Simulation summary

Formula & Space group & System & Functional & Ionisation energy [eV] & measured \\
\hline
ZrSSe & - & two-dimensional crystal & GGA-PBEsol & 5.83 & - \\
SnSi$_{2}$Ge$_{3}$ & I-4m2 & (100)-oriented surface, H-capped slab of thickness 6.1 Å & PBE0@PBE & 5.18 & - \\
ordered Mg$_{0.5}$Zn$_{0.5}$O & R-3m & (10-10)-oriented surface, film 4.4 angstroms in thickness & HSE06@PBE & 5.65 & - \\
low cristobalite (silica) & - & (001)-oriented surface, film 5.3 angstroms in thickness & GGA-PBE & 7.93 & SiO2 (amorphous): ionisation energy 9.4 eV \\